Calculated properties

1. unsupported 6-cation-layer Hf0.5Zr0.5O2 (001) slab cleaved from the antipolar Pbca phase, indexed on a 10.0 × 5.2 × 5.1 Å cell, Hf and Zr in alternate planes, bare, doped with 1 Si for Hf per 53 Å² cell, dopants in the outermost cation layer: PBEsol on r2SCAN+rVV10 geometries (remark: the same calculation in r2SCAN+rVV10 missed its lab check) segregation energy from the film's middle (negative if favorable) -2.262 eV per Si
2. vacuum-separated ZrO2 (-111) slab containing 6 cation layers and constructed from the monoclinic structure (space group P21/c), with 2 H2O taken up on each face, doped with 1 Si for Zr per 44 Å² cell, dopants in the outermost cation layer: PBEsol on r2SCAN+rVV10 geometries (remark: the same calculation in r2SCAN+rVV10 missed its lab check; includes a lasting rearrangement of the host) segregation energy from the film's middle (negative if favorable) -1.363 eV per Si